First-principles data

| crystal | symmetry | case | theory | vacuum work function [eV] |
|---|---|---|---|---|
| Ag<sub>3</sub>Hf | Pmmn, No. 59 | (012)-oriented surface | r2SCAN meta-GGA | 4.40 |